DFT results

crystal & space group & system & theory & result \\
\hline
C22H18N4O6S2 & P21/c & +1.5% uniaxial strain parallel to [100] & HSE06+D3 & calculated Eg 2.12 eV \\
HfCr4Ga3 & P4/mmm & - & GGA-PBEsol & D(E) averaged from about 0.2 eV below to about 0.2 eV above EF 0.718 states/eV per atom; spin polarization P close to the Fermi level -16.62 %; Hill shear modulus 69.26 GPa; aggregate Young's modulus Y (VRH) 177.2 GPa; single-crystal elastic constant C11 196.4 GPa; single-crystal elastic constant C12 126.7 GPa \\
AlIn2P2Sb & P-3m1 & - & optB88-vdW & mean atomic volume 22.6 Å³ per atom \\
BaSrHg2Sb2 & P-3m1 & at 4 GPa & r²SCAN & mean atomic volume 29.2 Å³ per atom \\
NiPt2Lu & P4/mmm & - & MS2 & D(E) averaged from about 0.2 eV below to about 0.2 eV above EF 0.510 states/eV per atom; mean carrier speed at the Fermi energy 3.662 10⁵ m/s; spin polarization P close to the Fermi level -69.19 %; largest atomic spin magnetic moment 0.585 μ_B \\
MgCdPbHgSe4 & I-4 & - & PBE0 & calculated Eg 2.27 eV \\
Au3Ni4 & I4/mmm & moments aligned ferromagnetically & r2SCAN+rVV10 & total magnetic moment per atom 0.39 Bohr magnetons per atom \\
MnAu6Ag2 & C2/m & - & LDA (VWN) & total magnetic moment per atom 0.47 Bohr magnetons per atom \\